Simulation summary

| Compound | Symmetry | Case | Method | Result |
|---|---|---|---|---|
| Y4Ru3In | P4/mmm | - | PET-OMat-S (machine-learned potential) | wavenumber of the lowest-lying optical phonon at the Brillouin zone centre (negative if imaginary) 70.15 1/cm |
| SiH3Br | Cmc21 | at 2 GPa | r2SCAN+D3(BJ) | wavenumber of the lowest-lying optical phonon at the Brillouin zone centre (negative if imaginary) 49.65 1/cm |
| yttrium scandium germanide YScGe₂ | No. 38 | - | r2SCAN meta-GGA | wavenumber of the lowest-lying optical phonon at the Brillouin zone centre (negative if imaginary) 112.8 1/cm |
| scandium indium telluride ScInTe₂ | No. 194 | - | r2SCAN meta-GGA | wavenumber of the lowest-lying optical phonon at the Brillouin zone centre (negative if imaginary) 33.91 1/cm |
| Al₃BN₃P | No. 156 | - | DFT (PBEsol) | wavenumber of the lowest-lying optical phonon at the Brillouin zone centre (negative if imaginary) 134.4 1/cm; direction-averaged lattice contribution to the thermal conductivity at 300 K 196.0 W m-1 K-1; in-plane (⊥ c) lattice thermal conductivity at 300 K 230.9 W m-1 K-1; c-axis κ_lat at 300 K 126.1 W m-1 K-1; lattice thermal conductivity (κ_xx + κ_yy + κ_zz)/3 at 300 K with one isotope per element 198.3 W m-1 K-1 |
| Mg₄Au₄GaHg₃ intermetallic | No. 215 | - | AM05 | wavenumber of the lowest-lying optical phonon at the Brillouin zone centre (negative if imaginary) 43.87 1/cm |
| In2GaTeSe2 | P3m1 | -1.6% uniaxial strain along [11-20] | r2SCAN+D3(BJ) | wavenumber of the lowest-lying optical phonon at the Brillouin zone centre (negative if imaginary) 12.97 1/cm |
| magnesium zinc tungsten phosphide MgZn₂WP₄ | No. 121 | - | DFT (PBEsol) | wavenumber of the lowest-lying optical phonon at the Brillouin zone centre (negative if imaginary) 65.13 1/cm |